Computed values

Q: What does MGGAC give for MoPt5 (space group P-62m)?
A: The DOS near EF (about ±0.4 eV) is 0.962 states/eV per atom.

Task: estimate the r2SCAN+SOC result for HfZrBi (space group Pnma).
Answer: DOS near EF (about ±0.4 eV) 0.709 states/eV per atom

Q: What does LDA give for a neutral Va_Zr center in ScZrSi (space group P-62m) (27 atoms per supercell)?
A: The DOS near EF (about ±0.4 eV) is 1.010 states/eV per atom.

Task: estimate the r2SCAN+rVV10 result for Ru2RhCo3Al6 (space group Pm).
Answer: DOS near EF (about ±0.4 eV) 0.328 states/eV per atom